At the transition-state theory on HSE06-D3(BJ)//r²SCAN+rVV10 level, the reaction Si-H* + MoO2Cl2 → Si-Cl* + MoHO2Cl on 4H-SiC(0001) slab with every top-layer silicon atom terminated by one hydrogen atom (0.98 nm² cell, gas at 10 Pa) (remark: r2SCAN+rVV10 missed its lab check on sticking probabilities; on the hexagonally stacked one of this polytype's two terraces; with estimated vibrations) shows a log₁₀ of the net reaction rate per surface site (s⁻¹) at 150 °C, side reactions ignored of -13.2, a log₁₀ of the net reaction rate per surface site (s⁻¹) at 250 °C, side reactions ignored of -10.8, a log₁₀ of the net reaction rate per surface site (s⁻¹) at 350 °C, side reactions ignored of -9.2 and a log₁₀ of the net reaction rate per surface site (s⁻¹) at 450 °C, side reactions ignored of -8.0. At the HSE06 (partly with r²SCAN force constants) + T-matrix and Boltzmann transport level, Si substituting for Ga in zinc-blende GaSb in No. 216 (charge +1, no free-carrier scattering, 1e20 defects/cm³) (remark: the same calculation in r2SCAN missed its lab check on dopants that give free carriers; the defect's scattering is probably a little low) shows a lattice thermal conductivity (LTC) at T = 200 K of 52.7 W m-1 K-1, a lattice thermal conductivity (LTC) at T = 400 K of 25.8 W m-1 K-1 and a lattice thermal conductivity (LTC) at T = 600 K of 16.5 W m-1 K-1.